{"compound": "Ga(C4H10O)Cl3 crystal (C4H10O: SMILES CCOCC)", "system": "molecular solid, P21/c, 4 f.u. per primitive cell, assumed isostructural with the aluminum analogue", "method": "r²SCAN+rVV10//rev-vdW-DF2", "remark": "the same calculation in rev-vdW-DF2 missed its lab check on differences between like compounds", "electronic energy change on sublimation (no vibrational terms) [kJ mol⁻¹]": 94.2, "sublimation enthalpy ΔH_sub at 298 K [kJ mol⁻¹]": 90.0}
{"compound": "the sublimation 1/4 Cu4(C3F5O2)4(s) → CuC3F5O2(g) (C3F5O2 has SMILES O=C([O-])C(F)(F)C(F)(F)F)", "system": "molecular crystal, space group P-1, 2 formula units per primitive cell, an ordered model of a disordered crystal", "method": "r²SCAN+rVV10//rev-vdW-DF2", "remark": "the same calculation in rev-vdW-DF2 missed its lab check on differences between like compounds; the crystal's bond lengths may be wrong, to judge by measurements", "electronic energy change on sublimation (no vibrational terms) [kJ mol⁻¹]": 298.8, "sublimation enthalpy ΔH_sub at 298 K [kJ mol⁻¹]": 291.6}
{"compound": "solid C9H27ClGe4 (SMILES [CH3][Ge]([CH3])([CH3])[Ge]([Cl])([Ge]([CH3])([CH3])[CH3])[Ge]([CH3])([CH3])[CH3])", "system": "molecular crystal, space group Pa-3, 8 formula units per primitive cell, hypothetical packing copied from the Si analogue", "method": "rev-vdW-DF2", "remark": "this method missed its lab check on differences between like compounds; this functional's sublimation energies depend on the pseudopotentials", "electronic energy change on sublimation (no vibrational terms) [kJ mol⁻¹]": 102.4, "approximate solid-to-gas enthalpy change at 298 K (static energy change − 2RT) [kJ mol⁻¹]": 97.4, "energy required to separate the crystal into isolated molecules frozen at their crystal geometry [kJ mol⁻¹]": 108.2, "negative of the monomer deformation energy in the crystal (−E_def) [kJ mol⁻¹]": -5.8}
{"compound": "sublimation 2 In(C4H7)3(s) → In2C24H42(g) (C4H7 has SMILES C=C([CH2-])C)", "system": "1D chain structure, P21/c, 4 f.u. per primitive cell", "method": "r²SCAN+rVV10//rev-vdW-DF2", "remark": "the same calculation in rev-vdW-DF2 missed its lab check on differences between like compounds", "electronic energy change on sublimation (no vibrational terms) [kJ mol⁻¹]": 207.3, "approximate solid-to-gas enthalpy change at 298 K (static energy change − 2RT) [kJ mol⁻¹]": 202.3}
{"compound": "solid V(thd)2O", "system": "molecular crystal, space group P21, 2 formula units per primitive cell, an ordered model of a disordered crystal", "method": "PBE0-D4//rev-vdW-DF2", "remark": "the same calculation in rev-vdW-DF2 missed its lab check on differences between like compounds", "electronic energy change on sublimation (no vibrational terms) [kJ mol⁻¹]": 125.4, "approximate solid-to-gas enthalpy change at 298 K (static energy change − 2RT) [kJ mol⁻¹]": 120.4, "D4 London dispersion contribution to the sublimation energy (no vibrations) [kJ mol⁻¹]": 146.0}
{"compound": "transfer of PbBr2 from the crystal to the gas phase", "system": "chain structure, space group Pnma, 4 formula units per primitive cell", "method": "r²SCAN-D4//rev-vdW-DF2", "remark": "the same calculation in rev-vdW-DF2 missed its lab check on differences between like compounds", "electronic energy change on sublimation (no vibrational terms) [kJ mol⁻¹]": 175.0, "sublimation enthalpy ΔH_sub at 298 K [kJ mol⁻¹]": 170.1, "D4 London dispersion contribution to the sublimation energy (no vibrations) [kJ mol⁻¹]": 30.0}
{"compound": "MoF6 as a crystalline solid", "system": "molecular crystal, space group Pnma, Z = 4", "method": "rev-vdW-DF2", "remark": "this method missed its lab check on differences between like compounds; the volume may be wrong, to judge by measurements; this functional's sublimation energies depend on the pseudopotentials", "electronic energy change on sublimation (no vibrational terms) [kJ mol⁻¹]": 36.8, "sublimation enthalpy ΔH_sub at 298 K [kJ mol⁻¹]": 31.8, "energy required to separate the crystal into isolated molecules frozen at their crystal geometry [kJ mol⁻¹]": 36.9, "negative of the monomer deformation energy in the crystal (−E_def) [kJ mol⁻¹]": 0.0}
{"compound": "solid Hf(mmp)2(OtBu)2", "system": "molecular crystal, space group P212121, 4 formula units per primitive cell, an ordered model of a disordered crystal", "method": "PBE0-D4//rev-vdW-DF2", "remark": "the same calculation in rev-vdW-DF2 missed its lab check on differences between like compounds", "electronic energy change on sublimation (no vibrational terms) [kJ mol⁻¹]": 105.1, "approximate solid-to-gas enthalpy change at 298 K (static energy change − 2RT) [kJ mol⁻¹]": 100.1, "D4 London dispersion contribution to the sublimation energy (no vibrations) [kJ mol⁻¹]": 121.1}